Simulation summary

r2SCANh gives Sc3Al5O12 (Ia-3d) a static ε$_{r}$ of 16.1.
HSEsol gives tetragonal Hg$_{3}$BeSe$_{4}$ (No. 121) a calculated minimum direct band gap of 0.75 eV, a bandgap calculated with spin–orbit coupling (SOC) of 0.63 eV, a ρ of 7.75 g/cm³ and an E$_{hull}$ (compound itself excluded from the hull) of 24 meV atom⁻¹.
HSE06 gives orthorhombic Y$_{2}$TeS$_{2}$ (No. 62) a calculated band-gap energy of 0.75 eV.
r²SCAN predicts that an orthorhombic Mn$_{4}$RuAl$_{5}$(001) slab (No. 47) has a surface energy per unit area of 1.75 J/m^2.